[DFT-HSE06] HfO2 [Pca21], Si on Hf's site next to Ta on Hf's site, charge -2, spin 1/2, about C1 symmetry, nucleus: Ta with 7 O at 1.99 to 2.34 Å, part of the defect and with the most spin (remark: the electron may be partly the host's own): Voronoi atomic spin population ρ = 0.719 electrons, local s-channel spin population (PAW-sphere projection) = 0.081 electrons, Np↑ − Np↓ in the atom's PAW sphere = 0.001 electrons, Nd↑ − Nd↓ in the atom's PAW sphere = 0.691 electrons, f-orbital spin population in the atom's PAW sphere = 0.001 electrons
[DD-PBE0 on HSE06 geometries] 4H-SiC [P63mc], C on Si's site next to Mg on Si's site, 4H polytype, charge +1, spin 3/2, on the hexagonal site of Si and the quasi-cubic site of Si, about Cs symmetry, nucleus: Si with 4 C at 1.85 to 1.88 Å, 1.85 Å from the atom with the most spin, mean of 2 alike: Voronoi atomic spin population ρ = 0.022 electrons